Calculated properties

Crystal, Symmetry, Method, Remark, Result, observed
Hg₅O₄Br₂, Ibam, r2SCAN, -, "Pugh's ratio B/G 3.72; longitudinal wave velocity 2.79 km s⁻¹; shear-wave speed cs 1.24 km s⁻¹; vm 1.40 km s⁻¹; θD 153 K; κph,min 0.40 W m-1 K-1", -
MnSc₄Ge₈, Pmm2, r2SCAN, -, E_form -0.49 eV atom⁻¹, -
AmK₃O₄, P2/c, r2SCAN, -, total magnetic moment per atom 0.50 μ_B/atom, -
Pt₄Ca₂Si₃Sb, P-4m2, r2SCAN, -, V/N 18.7 Å³ per atom, -
hexagonal-diamond Ge, -, HSE06+SOC, -, "minimum electron effective mass m*e,min over all directions 0.081 m₀; maximum electron effective mass m*e,max over all directions 1.0 m₀; electron density-of-states effective mass 0.18 m₀; Nc at 300 K 2e+18 cm⁻³; mh* 0.21 m₀; mh* in the lightest direction 0.16 m₀", "Ge (Fd-3m): electron mass = 0.082 m_e (light electrons (smaller of two masses)); Ge (diamond, Fd-3m): hole mass = 0.37 m_e (300 K)"
NbTaCrO₆, P4₂nm, HSE06, -, largest magnitude of the magnetisation integrated over one Cr-centred atomic sphere 2.51 μ_B; largest magnitude of the magnetisation integrated over one Nb-centred atomic sphere 0.42 μ_B, -
FrAsBrF3, C2/m, r2SCAN+SOC, -, energy separation of the spin-split valence bands 0.00 meV; spin-splitting coefficient αVB 0.00 eV Å; CB spin splitting 0.00 meV; spin-splitting strength α in the conduction band 0.00 eV Å, -
YbSr₃I₈, Cm, r2SCAN+rVV10, -, average volume of strontium atoms by Bader partitioning 20.9 Å3; average volume of ytterbium atoms by Bader partitioning 18.7 Å3; average volume of iodine atoms by Bader partitioning 51.2 Å3, -
Fe₃Ta₂Ge, P6₃/mmc, r2SCAN, -, V/N 13.6 Å³ per atom, -
ScYLa₂P₄, P2/m, r2SCAN, -, density of electronic states at εF 0.068 per eV per atom, -
CuBiCaS₃, P2₁/m, HSE06, -, theoretical direct band gap 1.97 eV; theoretical energy gap including spin-orbit interaction 1.22 eV; theoretical Eg^dir (with SOC) 1.22 eV, -
CaScSi2, Amm2, r2SCAN, -, NN Si–Si separation 2.42 Å; distance between the nearest scandium and silicon atoms 2.88 Å; distance between the nearest calcium and silicon atoms 2.89 Å, -
SnNi₂Y₂, P4/mbm, r2SCAN, -, elastic constant C11 137 GPa; elastic constant C12 65.7 GPa; elastic constant C13 75.8 GPa; elastic constant C33 116 GPa; elastic constant C44 47.0 GPa; elastic constant C66 42.4 GPa, -
Ti2SbN, P63/mmc, r2SCAN, -, Sb NQCC (absolute value) 286 MHz; highest zero-field quadrupole resonance frequency of the Sb nuclei 85.8 MHz; Vzz(N) -0.49 ×10²¹ V/m²; electric field gradient asymmetry η at the nitrogen nucleus 0.00; N NQCC (absolute value) 0.244 MHz; highest zero-field quadrupole resonance frequency of the N nuclei 0.183 MHz, -
In₄Rh₅Mn, P4/mmm, r2SCAN, -, total magnetic moment per atom 0.47 μ_B/atom, -
MoNb₄Si₃, I4/mcm, r2SCAN, -, NN Mo–Mo separation 2.51 Å; NN Si–Si separation 2.51 Å; distance between the nearest molybdenum and silicon atoms 2.59 Å; distance between the nearest niobium and silicon atoms 2.64 Å, -
Pt₂PaLi₂, R-3m, r2SCAN, -, (ρλ)_max (worst transport axis) 15.9 ×10⁻¹⁶ Ω m², -
Pt₃Pd₂La, P6/mmm, r2SCAN, -, modulus of rigidity (G) 67.1 GPa; elastic modulus 179 GPa; Poisson's coefficient ν 0.33; volumetric mass density 14 g/cm³; bulk modulus B 175 GPa; universal anisotropy index A^U 0.05, -
Ce₂Br₅, P2₁/m, r2SCAN+U, -, total magnetic moment per atom 0.43 μ_B/atom, -
Al₆ScY₂, P6/mmm, r2SCAN, -, V/N 20.1 Å³ per atom, -
ErMn4Al8, I4/mmm, r2SCAN, "With all its spins parallel, the crystal lies 26 meV per spin above this order in r2SCAN, which is far less than in the model. So its spins don't follow the model, and none of these values can be relied on", average spin moment per Mn atom including induced moments 2.49 μ_B, -
GaIr₄Sc₂Si₃, P-4m2, r2SCAN, -, elastic constant C11 241 GPa; elastic constant C12 176 GPa; elastic constant C13 164 GPa; elastic constant C33 269 GPa; elastic constant C44 37.0 GPa; elastic constant C66 75.3 GPa, -
MnNi12In3, P4/mmm, r2SCAN, -, "plasma frequency 4.07 eV; r.m.s. Fermi speed 3.56 ×10⁵ m/s; ρλ 12.5 ×10⁻¹⁶ Ω m²; smallest principal plasma frequency 3.61 eV; ωp,max 4.28 eV; electrical resistivity times electron mean free path (ρ·λ) for transport along the best axis 11.1 ×10⁻¹⁶ Ω m²", -
CuPtSrGe₂, I-4m2, r2SCAN, -, volumetric mass density 8.47 g/cm³, -